DFT results

r2SCAN meta-GGA run on 4H-SiC, W_C defect, 4H, W on the C(h) site, relaxed off-center into an interstitial–vacancy-like configuration, q = +3, 1 unpaired electron finished: distance from W to C (the 3rd to 4th nearest C among the neighbors of W and of its starting site) = 2.40 Å, stretching force constant between W and C (the 3rd to 4th nearest C among the neighbors of W and of its starting site) = 3.3 eV/Å², distance from W to Si (the 4th to 5th nearest Si among the neighbors of W and of its starting site) = 2.46 Å, stretching force constant between W and Si (the 4th to 5th nearest Si among the neighbors of W and of its starting site) = 9.2 eV/Å², distance from W to Si (the 6th nearest Si among the neighbors of W and of its starting site) = 3.50 Å, stretching force constant between W and Si (the 6th nearest Si among the neighbors of W and of its starting site) = -2.2 eV/Å²